Calculated properties

Ag$_{2}$Au$_{2}$Sn [No. 156], lattice parameters set to In$_{2}$Au$_{2}$Sn values by PBEsol (remark: doubtful) -> density of states within about 0.2 eV of the Fermi level 0.365 states/eV per atom
Cu$_{4}$Al$_{3}$Sn$_{3}$ [No. 156] by r2SCAN -> density 6.461 g/cm³, mean distance to the nearest neighbour 2.530 Å, lattice constant a 4.124 Å, lattice constant c 12.06 Å, mean distance from the Al site to its 10 nearest neighbours 2.830 Å
Nb$_{3}$Zr$_{2}$W$_{3}$ [No. 71] by HISS -> volume 18.1 Å³/atom
CBrAs [No. 160] by GLLB-SC (remark: doubtful) -> electron effective mass 1.50 m_e